Simulation summary

ordered In0.75Ga0.25As0.75Sb0.25 (Pmm2, #25) by DFT (PBEsol) => density 5.606 g/cm³, mean distance to the nearest neighbour 2.582 Å, lattice constant a 4.299 Å, lattice constant b 8.644 Å, lattice constant c 6.063 Å, mean distance from the As site to its 4 nearest neighbours 2.596 Å
La3TiAl2O9 (P4/mmm) by DFT (PBEsol) => density 6.568 g/cm³, mean distance to the nearest neighbour 2.048 Å, lattice constant a 3.823 Å, lattice constant c 11.46 Å, mean distance from the Ti site to its 6 nearest neighbours 1.943 Å
ordered Cd0.5Zn0.5SnO3 (R3, #146) by DFT (r2SCAN) => density 6.940 g/cm³, mean distance to the nearest neighbour 2.065 Å, lattice constant a 5.412 Å, lattice constant c 14.47 Å, mean distance from the Sn site to its 6 nearest neighbours 2.086 Å
ordered AlAs0.5P0.5 (P2_1/m, #11) by DFT (PBE) => density 2.900 g/cm³, mean distance to the nearest neighbour 2.400 Å, lattice constant a 8.125 Å, lattice constant b 3.973 Å, lattice constant c 11.35 Å, β of the conventional cell 91.78 °
ordered SnWSe2.5Te1.5 (P3m1, #156) by rev-vdW-DF2 => density 7.630 g/cm³, mean distance to the nearest neighbour 2.731 Å, lattice constant a 3.570 Å, lattice constant c 27.27 Å, mean distance from the Sn site to its 6 nearest neighbours 2.870 Å
Nb2GeAs (P6_3/mmc, #194) by DFT (r2SCAN) => density 7.651 g/cm³, mean distance to the nearest neighbour 2.593 Å, lattice constant a 3.711 Å, lattice constant c 12.13 Å, mean distance from the Ge site to its 6 nearest neighbours 2.560 Å
BiSb3Te6 (R-3m, #166) by PBE+D3(BJ) => density 6.961 g/cm³, mean distance to the nearest neighbour 3.044 Å, lattice constant a 8.605 Å, lattice constant c 29.91 Å
AuAg2Sn (Ama2, #40) by DFT (PBEsol) => density 12.08 g/cm³, mean distance to the nearest neighbour 2.897 Å, lattice constant a 4.738 Å, lattice constant b 10.34 Å, lattice constant c 5.962 Å, mean distance from the Ag site to its 12 nearest neighbours 2.952 Å